Simulation summary

According to rev-vdW-DF2, the band of the Mo-F stretch of F bonded to Mo (mixed with the bend of OH bonded to two Al; the higher in wavenumber of 2 such; one mode per cell) at the reacting site after the step O-H* + MoF6 → O-MoF5* + HF on hydroxylated α-Al₂O₃(0001) (15.3 bridging OH/nm²) (slab model with a cell area of 1.4 nm²) (remark: such values missed their lab check in r2SCAN+rVV10; the product may have lower forms) has a harmonic frequency of 652 1/cm.
At the RPBE at r2SCAN's lattice level, the Mg_Si–Hᵢ complex in 4H-carborundum in P6₃mc (4H polytype, charge -1, Cs symmetry, local vibrational mode: the highest of 3, mainly a stretch of C-H) (remark: rough, as the stretch pulls hard on its neighbours) shows a harmonic vibrational frequency of 2957 1/cm.
At the r2SCAN+rVV10 level, the band of the rock of SiH2 bonded to I and O (mixed with the skeletal bend at SiH2 bonded to I and O; twist of SiH2 bonded to I and O; one mode per cell) at the reacting site after the step O-H* + SiH2I2 → O-SiH2I* + HI on a-SiO₂ surface at a coverage of 4.1 OH/nm² (slab model with a cell area of 1.5 nm²) (remark: such values missed their lab check in r2SCAN+rVV10; one small patch, and a learned potential made the glass; the product may have lower forms) shows a harmonic frequency of 575 1/cm and a harmonic frequency of the deuterated isotopologue (D replacing H) of 433 1/cm.
At the HSE06 at r2SCAN's lattice level, the B_Si–Hᵢ complex in diamond cubic elemental silicon in Fd3̄m (charge 0, C3v symmetry, local vibrational mode: the 2nd highest of 3, 2-fold degenerate) shows a harmonic vibrational frequency (64-site supercell, single k-point) of 673 1/cm.
According to rev-vdW-DF2, the band of the Si-Cl stretch of Cl bonded to Si (mixed with the motion of the slab's own bonds; 4 modes per cell) on Si₀.₅Ge₀.₅(100)-(2×1):Cl (one Cl bonded to each dimer atom) (slab model with a cell area of 1.2 nm²) (remark: one random arrangement of the alloy) has an intensity-weighted centroid of the harmonic frequencies of 544 1/cm.
According to PBEsol, the band of the rock of CH3 bonded to N (the 2nd highest in wavenumber of 3 such; 3 modes per cell) at the reacting site after the step Ge-H* + Hf(NMe2)4 → Ge-Hf(NMe2)3* + HNMe2 on H-saturated Ge(100)-2×1 (two H per dimer, one on each Ge) (slab model with a cell area of 1.3 nm²) (remark: the product may have lower forms) has an intensity-weighted centroid of the harmonic frequencies of 1098 1/cm.
At the r2SCAN+rVV10 level, the band of the umbrella of CH3 bonded to C (one mode per cell) at the reacting site after the step EtSH → SEt* + H* (EtSH dissociates at a bond to H) on bare Mo(110) (1.1 nm² cell) (remark: such values missed their lab check in r2SCAN+rVV10; the product may have lower forms) shows a harmonic frequency of 1390 1/cm.
At the HSE06 at r2SCAN's lattice level, the Al_Si–C_Si complex in beta-trisilicon tetranitride (charge 0, C1 symmetry, local vibrational mode: the highest of 3) shows a harmonic vibrational frequency of 1345 1/cm.
At the PBEsol level, the band of the Mo-N stretch of NH bonded to Al and Mo (mixed with the Al-N stretch of NH bonded to Al and Mo; bend of NH bonded to Al and Mo; one mode per cell) at the reacting site after the step N-H* + MoO2Cl2 → N-MoO2Cl* + HCl on NH₂/H-terminated AlN(101̄0) (one NH₂ on each surface Al, one H on each surface N) (slab model with a cell area of 0.9 nm²) (remark: the product may have lower forms) shows a harmonic frequency of 789 1/cm.
According to ωB97X-D3(BJ), gaseous Ge(OH)⁺ (singlet, cation of: hydroxogermanium) has a harm. freq. (mode 1/4, ascending) of 182 1/cm, a harm. freq. (mode 2/4, ascending) of 189 1/cm, a harm. freq. (mode 3/4, ascending) of 912 1/cm and a harm. freq. (mode 4/4, ascending) of 3855 1/cm.
At the ωB97X-D3(BJ) level, gaseous CoHCl⁺ (triplet, rearranged, cation of: chlorohydridocobalt) shows a harm. freq. (mode 1/3, ascending) of 201 1/cm, a harm. freq. (mode 2/3, ascending) of 541 1/cm and a harm. freq. (mode 3/3, ascending) of 2925 1/cm.
At the PBEsol level, the band of the C-C stretch of CH bonded to two C and Ru (mixed with the bend of CH bonded to two C and Ru; the 4th highest in wavenumber of 4 such; one mode per cell) at the reacting site after the step aniline → NHPh* + H* (aniline dissociates at a bond to H) on adsorbate-free Ru(0001) (slab model with a cell area of 1.0 nm²) (remark: such values missed their lab check in r2SCAN+rVV10; the product may have lower forms) shows a harmonic frequency of 914 1/cm.
According to r²SCAN, Al on Ga's site next to interstitial O in InGaZnO4 in P2/m (Ga and Zn ordered in rows, charge +2, C1 symmetry, local vibrational mode: the 3rd highest of 5, an asymmetric O-O-O stretch) (remark: its lab check passed, but had no case like this) has a harmonic vibrational frequency of 760 1/cm and a ¹⁸O-labelled mode wavenumber in the harmonic approximation (label replacing the ¹⁶O of the defect) of 739 1/cm.
At the RPBE at r2SCAN's lattice level, the N_As–V_As complex in zincblende gallium(III) arsenide (charge -1, C1 symmetry, local vibrational mode: the highest of 3) shows a harmonic vibrational frequency (64-site supercell, single k-point) of 456 1/cm.
According to r2SCAN+rVV10, the band of the bend of OH bonded to two Hf (the 2nd highest in wavenumber of 3 such; one mode per cell) at the reacting site after the step OH* + EtSH → SEt* + H2O on hydroxylated monoclinic HfO2(-111), with 2.3 terminal OH and 2.3 bridging OH per nm² (1.3 nm² cell) (remark: such values missed their lab check in r2SCAN+rVV10; the product may have lower forms) has a harmonic frequency of 845 1/cm and a harmonic frequency of the deuterated isotopologue (D replacing H) of 613 1/cm.